| Compound | Symmetry | System | Theory | Total spin moment m_s of the cell [μB] | Highest spin moment of any atom [μB] |
|---|---|---|---|---|---|
| LaAgSeTe | P2_1/c | Ag-site Co, 25% Co-doped | mTASK | 2 | 2.034 |